First-principles data

crystal  case  theory  remark  axial ⁶³Cu hyperfine coupling b (A∥ = a + 2b) [MHz]
α-Al2O3  defect pair of substitutional N on the O site and a Cu interstitial defect (N_O–Cu_i), charge +1, spin 1/2, about C1 symmetry, nucleus: Cu with 1 N at 1.90 Å, 5 O at 1.96 to 2.05 Å and 2 Al at 2.22 to 2.25 Å, part of the defect and with the most spin  DD-PBE0 on HSE06 geometries  transition-metal guests' couplings missed their lab check; the orbital term is left out, and may be large  278
3C-SiC  substitutional Cu on the Si site (Cu_Si), 3C polytype, charge -1, spin 1, about C3v symmetry, nucleus: Cu with 4 C at 1.99 to 2.02 Å, part of the defect and with the most spin  HSE06  transition-metal guests' couplings missed their lab check; the orbital term is left out, and may be large  -51.0